DFT results

a collision-limit estimate on CCSD(T)//PBE0-D3(BJ) gives the gas-phase reaction In(NH2)2(NMe2) → In(NH2)(NMe2) + NH2 (remark: not checked against measurements) a log10 of an upper bound on the high-pressure rate constant in s⁻¹ (200 °C) of -14.5, a log10 of an upper bound on the high-pressure rate constant in s⁻¹ (300 °C) of -8.8 and a log10 of an upper bound on the high-pressure rate constant in s⁻¹ (400 °C) of -4.8. a collision-limit estimate on CCSD(T)//PBE0-D3(BJ) predicts that the gas-phase reaction [ZnClBr]2 → 2 ZnClBr (remark: not checked against measurements) has a log10 of an upper bound on the high-pressure rate constant in s⁻¹ (200 °C) of 7.2, a log10 of an upper bound on the high-pressure rate constant in s⁻¹ (300 °C) of 9.0 and a log10 of an upper bound on the high-pressure rate constant in s⁻¹ (400 °C) of 10.2.